Computed values

## rhombohedral bismuth selenide (R-3m), two-dimensional crystal, 2 layers
PBEsol+D3(BJ) results
ionization energy: 5.61 eV

## (100)-oriented GaAl2P3 surface (I-4m2), 5.8 Å film
HSE06@PBE results
ionization energy: 6.01 eV

## (110)-oriented B1 lead sulfide surface, 4.2 Å film
GGA-PBE results
ionization energy: 4.83 eV
expt.: PbS (Fm-3m): ionisation energy 5 eV (photoemission threshold)

## (11-20)-oriented ordered Mg0.5Cd0.5S0.5Se0.5 surface (P3m1), 8.3 Å film
revPBE results
ionization energy: 6.16 eV

## chalcopyrite CuInS2 (I-42d), (110) surface, 3.9 Å film
HSE results
ionization energy: 6.07 eV
expt.: CuInS2 (I-42d): ionisation energy 5.05 eV

## (001)-oriented ordered CuGa0.5Al0.5O2 surface (Pnnm), 7.3 Å film
GGA-PBE results
ionization energy: 4.61 eV

## (001)-oriented silicon-III surface, 13.3 Å film, hydrogen-capped
optB86b-vdW results
ionization energy: 4.41 eV

## (001)-oriented AgO4I surface (I4_1/a), 8.8 Å film
r²SCAN results
ionization energy: 7.39 eV

## Li2GeWO6 (R-3), (11-20) surface, 10.1 Å film
LDA results
ionization energy: 6.88 eV

## InAlTe3 (Cm), two-dimensional crystal, 1 layer
PBE+D3(BJ) results
ionization energy: 4.93 eV

## TlGaSeTe (P3m1), sheet, 2 layers
HSE results
remark: doubtful
ionization energy: 6.04 eV

## alumotantite (aluminum tantalate), (010) surface, 16.9 Å film
GGA-PBE results
ionization energy: 7.03 eV

## YInAl2N4 (R3m), (11-20) surface, 6.3 Å film
GGA-PBEsol results
ionization energy: 4.30 eV

## MgZnO2 (P3m1), (11-20) surface, 6.5 Å film
r²SCAN results
ionization energy: 5.86 eV

## (010)-oriented ordered SnS1.5Te0.5 surface (Imm2), 8.0 Å film
GGA-PBE results
ionization energy: 5.70 eV

## 1T-tin diselenide, two-dimensional crystal, 1 layer
r2SCAN+rVV10 results
ionization energy: 6.30 eV

## BiSbTe3 (P2/m), sheet, 2 layers
PBE+D3(BJ) results
ionization energy: 4.80 eV

## ordered Cs0.5Rb0.5AuSe, (010) thin film, about 11 Å thick (on the ordered crystal's own axes), with Ag for the outermost Rb
GGA-PBEsol results
ionization energy: 4.56 eV

## (110)-oriented ordered Sr0.5Ca0.5Te surface (P4/mmm), 9.7 Å film
r²SCAN results
ionization energy: 4.75 eV

## BiSbSeTe2 (Pm), two-dimensional crystal, 1 layer
r2SCAN+D3(BJ) results
remark: doubtful
ionization energy: 5.76 eV

## rhombohedral Bi2Te3 (R-3m), sheet, 2 layers
LDA results
ionization energy: 5.36 eV
expt.: Bi2Te3 (R-3m): ionisation energy 5.3 eV (photoemission threshold)

## (11-20)-oriented NaBiSSe surface (R3m), 6.2 Å film
GGA-PBE results
ionization energy: 4.73 eV

## (11-20)-oriented rhombohedral germanium telluride surface, 6.2 Å film
HSE06@PBE results
ionization energy: 4.90 eV

## (010)-oriented Si3GeSn2 surface (Imm2), 8.3 Å film, hydrogen-capped
GGA-PBEsol results
ionization energy: 4.39 eV